Calculations on those unreacted O-H bonds that were held in place (4 per cell) around the step O-HfCl3* + NH3 → O-HfCl2(NH2)* + HCl (earlier: HfCl4 binds at O-H and loses Cl as HCl) on α-cristobalite SiO₂(101) surface with 4.9 single silanol groups per nm² (1.6 nm² cell) with finite-field PBEsol (remark: not checked against measurements; another conformer than in r2SCAN+rVV10; the product may have lower forms; each bond is taken as a local mode) yield a total IR absorption intensity of these bonds' stretches in the step's product state (E-field along the surface normal) of 105 km/mol.

Calculations on those unreacted O-H bonds that were held in place (14 per cell) around the step Ru(dmbd)(CO)3 → Ru(dmbd)(CO)2* + CO (dmbd = 2,3-dimethylbutadiene) on hydroxyl-covered (0001) face of alpha-Al₂O₃ with 15.3 bridged OH groups/nm² (1.4 nm² cell) with finite-field PBEsol (remark: not checked against measurements; the product may have lower forms; each bond is taken as a local mode) yield a total IR absorption intensity of these bonds' stretches in the step's product state (E-field along the surface normal) of 57 km/mol.

With finite-field PBEsol, we obtain for those unreacted Si-H bonds that were held in place (4 per cell) around the step Si-H* + Hf(OMe)4 → Si-Hf(OMe)3* + MeOH on Si(100)-(2×1), with one H on each dimer atom (1.2 nm² cell) (remark: not checked against measurements; the product may have lower forms; each bond is taken as a local mode) a total IR absorption intensity of these bonds' stretches in the step's product state (E-field along the surface normal) of 44 km/mol.